Crystal & Theory & Mean linear thermal expansion at 300 K by r2SCAN [10⁻⁶/K] & Mean linear thermal expansion from 300 to 1000 K by r2SCAN [10⁻⁶/K] & Mean Grüneisen parameter at 300 K by r2SCAN & Thermal pressure coefficient at 300 K by r2SCAN [MPa/K] \\
\hline
spinel Ni$_{2}$GeO$_{4}$ & r²SCAN, quasi-harmonic to first order & 5.9 & 7.5 & 1.18 & 3.65 \\